First-principles data

melt-quenched amorphous InGaZnO4 (quench rate 270 K/ps), O atom (neighbours Zn at 1.98 Å (which has 6 O), Zn at 2.00 Å (4 O), In at 2.17 Å (5 O), In at 2.18 Å (6 O)), non-defective cell, melt-quench realization 7, spectrum broadened by 1 eV, photon energies calibrated using the experimental ZnO peak by r2SCAN with half a core hole (remark: such values missed their lab check; a learned potential made the glass) → O K-edge XANES onset energy at σ = 0.25 Mb 531.84 eV, center of mass of the O K-edge XAS spectrum between 528 and 548 eV 538.68 eV, photon energy of the 1st of 2 absorption maxima at the oxygen K edge 536.8 eV, energy of the 2nd of 2 peaks in the O K-edge XANES 545.3 eV